Simulation summary

* InAlAsBi (No. 160): SCAN mean atomic volume 30.0 Å³/atom
* TiZrN$_{2}$O (No. 9), -3% (001) biaxial strain, out-of-plane dimension fixed: DFT (PBE) mean nearest-neighbor separation 1.927 angstrom, minimum first-shell distance around O 1.957 angstrom, longest center-to-vertex distance in the O coordination polyhedron 2.197 angstrom
* MoTiC (No. 156): DFT (PBE) crystallographic density D$_{x}$ 6.825 g/cm³, mean nearest-neighbor separation 2.119 angstrom, unit cell dimension a 3.014 angstrom, lattice parameter c 4.820 angstrom, average distance from the Ti site to its 3 nearest neighbors 2.116 angstrom
* PdNa$_{2}$C$_{2}$ (No. 164), at a pressure of 10 GPa: DFT (r2SCAN) ΔV/V$_{0}$ -16.66 %
* CaCl2-type CaBr2 (Pnnm): DFT (PBEsol) heat of formation -2.19 eV atom⁻¹ [lab value: formation enthalpy -161.3 kcal/mol]
* WMg$_{6}$SO$_{12}$ (No. 148): PET-OMAD-S (machine-learned potential) Hill shear modulus 77.13 GPa, Hill-averaged Young's modulus 197.0 GPa, c$_{11}$ 252.3 GPa, c$_{12}$ 85.17 GPa, c$_{13}$ 100.7 GPa, c$_{33}$ 246.7 GPa
* 15R-SiC, biaxial ε$_{∥}$ = -0.5%, (0001) plane: hybrid DFT (HSE06) calculated energy band gap 2.86 eV [lab value: unstrained SiC (15R, R3m): band gap 3.02 eV (0 K, indirect)]
* MoCrSi2S2 (P2/m): DFT (PBE) (remark: not the ground state) density of states within about 0.2 eV of the Fermi energy 0.615 states/eV per atom, spin polarization P close to the Fermi level 9.45 %, highest spin moment of any atom 1.147 Bohr magnetons
* InGaAlN3 (Cm), +2.25% shear strain between [001] and [010]: DFT (PBE) mean nearest-neighbor separation 1.957 angstrom, minimum first-shell distance around In 2.108 angstrom, longest center-to-vertex distance in the In coordination polyhedron 2.176 angstrom
* In$_{4}$PO$_{4}$I (No. 12): MACE-MPA-0 (machine-learned potential) heat of formation -1.08 eV atom⁻¹
* AgPt$_{7}$ (No. 225): GFN1-xTB (tight binding) lowest optical-branch frequency at the BZ center (negative for an imaginary mode) 81.20 cm-1
* Al$_{5}$ZnCu$_{3}$Mn$_{3}$ (No. 99), -1.6% axial strain in the [100] direction: PET-OMat-S (machine-learned potential) mean atomic volume 13.1 Å³/atom